{"formula": "TiTaSi4", "sg": "F222, No. 22", "xc": "rSCAN", "theoretical energy band gap [eV]": 0.00}